Computed values

O diffusing along the Ir(111)/TiN(111) CSL interface (N termination), domain-matched at 16:13 surface unit cells, 13.9° twist, TiN carrying strains of 0.8% and 0.8% | DFT-PBEsol (remark: the same calculation in r2SCAN missed its lab check; an idealized interface; metastable, as the host can rebuild around the defect; some host atoms leave their sites in the lowest form) | segregation energy relative to the most stable site in bulk Ir (negative = favourable) -2.76 eV
gas-phase ion-pair formation e⁻ + YEt2(NH2) → YEt(NH2)⁺ (rearranged) + C2H5⁻ + e⁻ | ωB97M-V//ωB97X-D3(BJ) (remark: not checked against measurements) | 0 K thermochemical limit for the reaction 8.23 eV
CuAu-type In$_{0.5}$Ga$_{0.5}$As, rhodium on the gallium site, total spin moment of 1 μB in the +1 charge state and 2 μB in the 0 charge state | DD-r²SCAN (remark: the spin is unsure; such barriers missed their lab check, and real ones can be far lower) | classical activation energy for electron capture at charge +1, from the CC diagram 0.11 eV | Marcus barrier for electron capture in charge state +1 0.13 eV | E$_{b}$ (Marcus), hole capture, q = 0 0.05 eV
amorphous Si3N4 with 4.3 NH2 and 4.3 NH per nm², etch step (*N)Si(OH)3 + H2O(g) + H2O(g) → *NH + H2O(g) + Si(OH)4(g) (H2O breaking the last Si-N back bond, with a second H2O as the proton's relay; once the site has reacted with 2 H2O), at the Si that starts bonded to O at 1.63, O at 1.64, O at 1.64 and N at 1.71 Å, whose 1.71 Å bond breaks, 1.16 nm² cell | RPBE//r²SCAN+rVV10 (remark: not checked against measurements; its edge-sharing tetrahedra may be unusually reactive; one patch of a glass that a learned potential made; one site of one small amorphous model; the surface is metastable, as it has a lower form) | reaction energy from separated reactants to separated products -0.01 eV | ΔE (separated reactants → adsorbed products) -0.43 eV | ΔE$_{des}$ for removal of both gas-phase products 0.42 eV
aqueous-phase hydrolysis of the In-N linkage by H$_{3}$O⁺ in the In(OH)$_{2}$(H$_{2}$O)-NH$_{2}$ cluster representing InN, with 3 extra water molecules treated explicitly, 1 mol L⁻¹ etchant, via hydrolysis | r²SCAN-D4/SMD//B3LYP-D4 (remark: this method missed its lab check; includes the metal's uptake of water; the metal may hold too few waters) | Gibbs energy change ΔG for forming the prereaction complex from the separated reactants at 25 °C -54.5 kJ mol⁻¹
the gas-phase reaction Co(Me-amd)2 → Co(CH3NC(CH3)N)(Me-amd) + CH3, Me-amd: N,N'-dimethylacetamidinate | a collision-limit estimate on r²SCAN-D4//PBE0-D3(BJ) with Lindemann falloff (remark: not checked against measurements; a ground state's spin is unsure) | common logarithm of an upper bound to k in s⁻¹ at 300 °C, N$_{2}$ bath gas at 100 Pa -3.7
Ta (Im$\bar{3}$m), Sn solute substituting for Ta at the 71° mixed dislocation with Burgers vector 1/2⟨111⟩, 1/2⟨111⟩(110) slip system, dislocation line along ⟨111⟩, one defect every 8.5 Å along the dislocation | RPBE on PBEsol geometries (remark: the same calculation in r2SCAN missed its lab check) | segregation energy to the dislocation, sign chosen so that positive means attraction 0.15 eV
amorphous In-Ga-Zn-O (In:Ga:Zn = 1:4:1), Ga atom (bonded to 4 O at 1.83 to 1.96 Å), defect-free, melt-quenched sample 8 | LAK on r²SCAN geometries (remark: such values missed their lab check; a learned potential made the glass) | ⁷¹Ga quadrupole coupling C_Q (eQV_zz/h) 24.4 MHz
Hf$_{0.5}$Zr$_{0.5}$O$_{2}$ on Si(001) with an interfacial SiO$_{2}$ layer, Si atom (bonded to 1 H at 1.45 Å and 3 O at 1.59 to 1.69 Å; bonded to the added H; 2.3 Å into the amorphous SiO2 from the SiO2/Hf0.5Zr0.5O2 interface nearest the channel's lower face) at interstitial H (charge -1; 2.5 Å into the amorphous SiO2 from the SiO2/Hf0.5Zr0.5O2 interface nearest the channel's lower face) in a stack | r²SCAN ΔSCF on HSE06 geometries (remark: atoms' shifts narrowly missed their lab check; one small model of the interface; atoms move off their sites; the frozen core made Si's shifts 12% too large in test molecules; includes this model's interface dipole) | silicon 2p core-electron binding energy relative to its average inside the Si with the defect absent 3.50 eV
monoclinic HfO2 (P21/c), Br on O's site, charge +2, spin 1/2, on the O site with 3 Hf at a mean 2.08 Å, about C1 symmetry, nucleus: Hf with 7 O at 2.06 to 2.31 Å and 1 Br at 2.86 Å, 2.17 Å from the atom with the most spin | DFT-HSE06 (remark: this charge is never the stable one) | local spin population from Voronoi analysis -0.008 electrons | spin-up minus spin-down p occupation in the atom's PAW sphere -0.001 electrons | N$_{d}$↑ − N$_{d}$↓ in the atom's PAW sphere -0.007 electrons
lone N ad-atom directly on InAs(110), with no layer in between | HSE06//r²SCAN+rVV10 (remark: the same calculation in r2SCAN+rVV10 missed its lab check on barriers; the adatom is metastable, as it's lower once it enters or rearranges the surface; it may sink or react before it hops) | E$_{a}$ for hopping along the fast-diffusion direction 1.158 eV
diamond cubic Si, selenium-fluorine pair (Se$_\text{Si}$–F$_\text{i}$), charge 0, spin 1/2, about Cs symmetry, nucleus: Si with 4 Si at 2.36 to 2.37 Å, 5.83 Å from the atom with the most spin, mean of 6 alike | DD-PBE0 on HSE06 geometries (remark: probably depends on the cell's size; sensitive to the k-mesh) | local spin population from Voronoi analysis 0.006 electrons
clean W(110) surface, surface W atom (bonded to H and 10 W; level with the adsorbate-free surface's top heavy atom; one of 2 alike) beside intact adsorbed Sn(NMe2)4, coverage = 0.88/nm2 | r²SCAN on r²SCAN+rVV10 geometries (remark: at best metastable, as a reacted form is lower) | Bader atomic charge q(W) in the electronic ground state 0.04 e | q$_{Bader}$(W) with the core hole (hole charge included) -0.53 e
aqueous conversion of [Cu(NH3)2(H2O)4]³⁺ (octahedral, triplet) to [Cu(NH3)2(H2O)4]³⁺ (octahedral, singlet) | ωB97M-V/SMD//B3LYP-D4 with 12 explicit outer waters and a learned potential's vibrations (remark: not checked against measurements; unsure by about 10 kJ/mol) | standard-state Gibbs free energy change (25 °C) 11.0 kJ mol⁻¹
amorphous In-Ga-Zn-O (In:Ga:Zn = 3:2:1), O atom (neighbours Ga at 1.87 Å (which has 3 O), In at 2.14 Å (5 O), In at 2.28 Å (6 O), In at 2.49 Å (5 O); 2.58 Å from the defect) at an O vacancy with one H 3.4 Å away (charge 0; as H on metal; the missing O was bonded to 2 In and 2 Ga; the metals nearest to the vacant site are Ga at 1.9 Å, In at 2.0 Å, Zn at 2.2 Å, Ga at 2.9 Å and Zn at 3.7 Å) | DFT-r2SCAN (remark: a learned potential made the glass; this form is never the stable one in HSE06) | l = 0 component of the spin population in the atom's PAW augmentation sphere 0.008 electrons | on-site p spin magnetisation within the PAW radius 0.124 electrons
bilayer of SnSSe (S-Sn-Se from the bottom) on SnSSe (Se-Sn-S from the bottom) in AcB BaC stacking, stacking sequence read from the bottom up, capital letters denote anions | optB86b-vdW (remark: not checked against measurements; sensitive to the choice of valence shells) | stacking energy relative to AcB CbA 72.60 meV per unit cell | interlayer distance between facing atomic planes 3.661 Å